Calculated properties

HSE06//r2SCAN+rVV10 predicts that an individual nickel atom on a bare (0001)-oriented alpha-Al2O3 substrate (remark: the same calculation in r2SCAN+rVV10 missed its lab check on barriers; functionals disagree on its spin) has a hopping diffusion barrier E_hop along the lowest-barrier direction of 0.332 eV. r2SCAN gives an H atom (neighbours Ga at 1.59 Å (which has 3 O), Zn at 1.74 Å (3 O); nearest O at 2.35 and 2.52 Å) at interstitial H (charge -1; as H on metal; nearest metals Ga at 1.6 Å, Zn at 1.7 Å, Zn at 2.8 Å, Ga at 3.1 Å and Zn at 3.4 Å) in amorphous Ga-Zn mixed oxide with a molar Ga-to-Zn ratio of 1:2 (remark: such values missed their lab check, which had only other elements; a learned potential made the glass; usually not the lowest form at this charge; includes a lasting rearrangement of the glass) a ²H quadrupole coupling C_Q (eQV_zz/h) of 0.073 MHz and an EFG tensor asymmetry of 0.41. r2SCAN gives an O atom (bonded to 3 In; 1.93 Å from the defect) at interstitial H (charge +1; as a hydroxyl; nearest metals Ga at 2.4 Å, In at 2.6 Å, In at 2.7 Å, In at 2.8 Å and In at 3.1 Å) in amorphous In-Ga mixed oxide with a molar In-to-Ga ratio of 3:1 (remark: not checked against measurements; a learned potential made the glass; without the cell's charged background, about 0.2 eV higher per unit of positive charge; with the core hole its sign may differ) an O 1s BE shift (initial state only) vs. mean O BE of the defect-free film of -0.43 eV and an initial-state chemical shift of the O 1s XPS binding energy from the same atom's defect-free value of 0.30 eV. r2SCAN on HSE06 geometries gives a vacancy of Ge next to interstitial F in diamond-cubic Ge (space group Fd-3m) (at the measured lattice, charge 0, spin 1/2, about Cs symmetry, nucleus: Ge with 4 Ge at 2.43 to 2.45 Å, 2.43 Å from the atom with the most spin) (remark: sensitive to the k-mesh) a Voronoi atomic spin population ρ of 0.051 electrons. PBEsol on r2SCAN geometries gives Pt migration by the vacancy mechanism in Ni2Si (space group Pnma) (on Ni's site, paired with a vacancy of Ni, axes b < a < c) (remark: the same calculation in r2SCAN missed its lab check) a Q at fixed vacancy concentration of 1.19 eV. harmonic transition-state theory on r2SCAN+rVV10//rev-vdW-DF2 gives the reaction H2* → 2 H* on Ru(10-15) precovered with 1.8 dmpd per nm² (1.69 nm² cell, dmpd: 2,4-dimethylpentadienyl) (remark: the same calculation in rev-vdW-DF2 missed its lab check on clean surfaces' barriers; any barrier to entering the layer is left out) a log10(reaction probability per collision from the gas) at 300 °C, site blocking by the layer ignored of 0.0. r2SCAN gives an O atom (neighbours Ga at 1.90 Å (which has 4 O), Zn at 1.92 Å (4 O), Ga at 1.95 Å (5 O), Zn at 2.40 Å (4 O); 2.44 Å from the defect) at interstitial H (charge -1; as H on metal; nearest metals Ga at 1.7 Å, Zn at 1.9 Å, Zn at 2.6 Å, Ga at 3.1 Å and Ga at 3.3 Å) in amorphous phase of In-Ga-Zn-O with 1:4:1 cation stoichiometry (remark: not checked against measurements; a learned potential made the glass; usually not the lowest form at this charge; without the cell's charged background, about 0.2 eV higher per unit of positive charge; with the core hole its sign may differ) an O 1s BE shift (initial state only) vs. mean O BE of the defect-free film of -0.41 eV and an initial-state chemical shift of the O 1s XPS binding energy from the same atom's defect-free value of -0.78 eV. rev-vdW-DF2 predicts that the reaction Al(Me-amd)Cl2* → Al(Me-amd)Cl* + Cl* on Al-terminated Ni2Al3(10-11) (Me-amd: N,N'-dimethylacetamidinate) (remark: this method missed its lab check; the barrier may be far too high, as the path may not begin at the reactant's lowest pose) has an activation barrier relative to the adsorbed reactant of 0.55 eV and a transition-state level on the energy profile, with the gas-phase reactant as zero of -2.16 eV.